* the reaction Mo(NH3)P(PF3)* → Mo(NH3)P* + PF3* on Mo/N-terminated β-Mo2N(001): optB88-vdW//rev-vdW-DF2 (remark: the same calculation in rev-vdW-DF2 missed its lab check; only an estimate, as no saddle converged; further bonds break past the saddle; the top lies below the separated reactants or products) forward barrier Ea,fwd, referenced to the adsorbed reactant 0.17 eV
* Ge-H bond cleavage of cluster GeH(SiH3)2-H (SiGe model) by HF(aq) with H3O⁺(aq), 3 more waters included explicitly, 1 mol dm⁻³ etchant with its components already associated, proceeds directly with no adduct: ωB97M-V/SMD//B3LYP-D4 (remark: this method missed its lab check) Gibbs free energy of the reactant complex relative to the separated reactants at 25 °C 35.9 kJ mol⁻¹, ΔGTS relative to the free reactants at 25 °C (Ge–F formed, Ge–H broken, 3 H transferred) 137.8 kJ mol⁻¹, ΔG(separated reactants → product complex) at 25 °C 17.5 kJ mol⁻¹
* a-InGaZnO (In:Ga:Zn = 3:1:1), 42 In atoms, quenched sample no. 5, free of defects: r2SCAN (remark: not checked against measurements; a learned potential made the glass) initial-state contribution to the indium 1s binding-energy shift, averaged over the 19 atoms bonded to 5 O and referenced to the average of all indium atoms 0.07 eV, initial-state contribution to the indium 1s binding-energy shift, averaged over the 21 atoms bonded to 6 O and referenced to the average of all indium atoms -0.06 eV
* reaction CoCp(CO)2* → Co(CO)2* + (Cp)* on Si-terminated CoSi2(111) precovered with 2.7 N(CH3)2 per nm², periodic surface cell of 1.49 square nanometres: RPBE//rev-vdW-DF2 (remark: a lower path may have been missed; the saddle is mainly another motion than the bond's breaking; DFT didn't follow the whole path; the reactant is unbound in this method, so this means little) forward barrier Ea,fwd, referenced to the adsorbed reactant 0.97 eV
* amorphous In-Ga oxide (In:Ga = 1:5), O atom (bonded to 1 In and 3 Ga; to 1 In and 2 Ga without the defect; 3.06 Å from the defect) at an O vacancy (charge +2; the missing O was bonded to 3 Ga; nearest metals Ga at 2.1 Å, Ga at 2.3 Å, Ga at 2.7 Å, Ga at 2.7 Å and Ga at 3.8 Å): HSE06 on r2SCAN geometries (remark: such values missed their lab check; a learned potential made the glass; the sign means little, as η is near 1) ¹⁷O NMR quadrupolar coupling parameter C_Q 2.28 MHz
* A-type lanthanum oxide, (Y_{La}–O_{i}) defect complex, charge -2, at a 4-fold site of O, C1 symmetry, local vibrational mode: the only one, mostly of atoms other than the defect's O: r2SCAN (remark: the structure may be metastable in r2SCAN) squared amplitude of the normalized mass-weighted eigenvector on one O atom at a distance of 2.72 Å from the defect O 0.47, squared amplitude of the normalized mass-weighted eigenvector on a nearby O atom (larger value of 2 such atoms) 0.16, mode kinetic energy fraction on the smaller contributor of 2 nearby O atoms 0.05, mode kinetic energy fraction on the defect O 0.04
* dissociation of SiH3Cl* into SiH3* and Cl* on the Si-terminated C54 TiSi2(111) surface precovered with 15.4 F atoms/nm², periodic surface cell of 1.36 square nanometres: optB88-vdW//rev-vdW-DF2 (remark: the same calculation in rev-vdW-DF2 missed its lab check on clean surfaces' barriers; the layer has a lower arrangement that the search missed; the barrier may be too high, as the path starts above the reactants' lowest state; the surface itself rearranges; counts from the reactant's rearranged layer; the top may be too high, as its layer is in a higher form than the reactant's; may include a further rebuilding of the surface) transition-state energy referenced to the vapour-phase reactant 1.52 eV
* homogeneous gas-phase protolytic reaction between SnClI and HI producing SnI2 and HCl: transition-state theory with Eckart tunneling on ωB97M-V//ωB97X-D3(BJ) (remark: this method missed its lab check on rates; overstated, as the saddle lies below the reactants) log₁₀[k∞(100 °C)/(cm³ molec⁻¹ s⁻¹)] -13.4, log₁₀[k∞(200 °C)/(cm³ molec⁻¹ s⁻¹)] -13.4, log₁₀[k∞(300 °C)/(cm³ molec⁻¹ s⁻¹)] -13.4, log₁₀[k∞(400 °C)/(cm³ molec⁻¹ s⁻¹)] -13.4
* HfB2 (hafnium diboride) (P6/mmm), AlB2-type crystal, [-12-10] shear loading on (10-10), cell otherwise free to relax: r2SCAN strain normal to the shear plane at 19.9% shear strain 2.3 %, strain normal to the shear plane at 21% shear strain 2.5 %, strain normal to the shear plane at 21.9% shear strain 2.7 %, strain normal to the shear plane at 22.8% shear strain 3.0 %, strain normal to the shear plane at 24.5% shear strain 3.5 %
* low-density amorphous InGaZnO4 (5.24 g/cm³), O atom (bonded to 1 In, 2 Ga and 1 Zn; to 2 Ga and 1 Zn without the defect; 3.17 Å from the defect) at an O vacancy holding one H (charge -1; as H on metal; the missing O was bonded to 2 In and 1 Zn; nearest metals In at 1.5 Å, In at 1.8 Å, Zn at 2.1 Å, Ga at 3.3 Å and Zn at 3.5 Å): r2SCAN (remark: not checked against measurements; a learned potential made the glass; it may ionize in a larger cell; metals trap two of the electrons, and in HSE06 such forms are almost never as stable as charge +1; without the cell's charged background, about 0.2 eV higher per unit of positive charge; with the core hole its sign may differ) O 1s binding energy shift in the initial-state approximation, relative to the O mean in the pristine film 0.32 eV, initial-state O 1s core-level binding energy shift relative to the same atom in the defect-free structure 0.04 eV
* bare (0001)-oriented ruthenium surface, Cl atom (bonded to 3 Ru of the surface) of the adsorbed product of the step SiCl4 → SiCl3* + Cl*, adsorbed at a surface density of 0.99 × 10¹⁴ per cm²: RPBE ΔSCF on r2SCAN+rVV10 geometries (remark: its lab check passed, but had no case like this; the product may have lower forms) EB(Cl 2p3/2) (EF = 0, calibrated to one experimental line) 198.92 eV
* reaction Mo(N(CH3)2)* + H* → Mo* + HN(CH3)2* on Mo/Si-terminated tetragonal MoSi2(110): optB88-vdW//rev-vdW-DF2 (remark: the same calculation in rev-vdW-DF2 missed its lab check; the saddle is only one stage's, and another may be higher; DFT didn't follow the whole path) activation barrier from reactants adsorbed at infinite separation 0.90 eV